Calculated properties

At the HSE06 level, BeAl₂SiN₄ in C222₁ shows a calculated minimum direct band gap of 5.85 eV.